Si vacancy with added 2 H near the interface of SiO2 on the polar faces of 4H-SiC, 3.2 Å inside 4H-SiC from interface 1, SiO2/4H-SiC on the (0001) Si face / hybrid DFT (HSE06) (remark: one site in one model; this method missed its lab check) / C-13 A_iso for the atom with the most unpaired spin in the -1 charge state 94.7 MHz